With r²SCAN+U, we obtain for aluminum tungsten oxide (AlW3O8) [P-1] (remark: without LO-TO splitting) a highest optical phonon frequency at Γ of 842 cm⁻¹.